First-principles data

With PBEsol, we obtain for ZnSnAsP (I212121) (under uniaxial strain of +1.2% in the [100] direction) (remark: doubtful: the gap is so narrow that the bands may be inverted) a mean electron effective mass of 0.03 m_e.
With r2SCAN, we obtain for Rb2AuI3Br2 (P-1) (remark: doubtful) a mean electron effective mass of 0.12 m_e.
Calculations on K3TaSe4 (I-42m) with PBEsol yield a mean electron effective mass of 1.03 m_e.
Calculations on YTaN2O (P4mm) with r2SCAN yield a mean electron effective mass of 0.27 m_e.
With PBEsol, we obtain for Mg2CuAlTe4 (I-42m) a mean electron effective mass of 0.14 m_e.
Calculations on 3R-CuGaO2 ([1-100], [0001] shear strain component = +1.12%) with r2SCAN yield a mean electron effective mass of 0.48 m_e.
With WC, we obtain for Na2SnBr4 (Cmmm) a mean electron effective mass of 0.57 m_e.
With PBEsol, we obtain for Hf2CN4 (P-3m1) (+1% biaxial strain in the (0001) plane) a mean electron effective mass of 1.06 m_e.
With r2SCAN, we obtain for γ-Ba4Ta2O9 (P63/m) (P = 8 GPa) a mean electron effective mass of 1.05 m_e.
With r2SCAN+D3(BJ), we obtain for C18H18Cl2N2O2 (P-1) ((010)-plane biaxial strain: -1%) a mean electron effective mass of 3.42 m_e.
Experiment gives unstrained BaTiO3 (P4mm) an electron mass of 6.5 m_e. With PBEsol+D3(BJ)-ATM, we obtain for BaTiO3 (Amm2) (+1.8% shear strain between [001] and [010]) a mean electron effective mass of 0.61 m_e.
Calculations on Zn3S2Se (R3m) with HSE12s yield a mean electron effective mass of 0.19 m_e.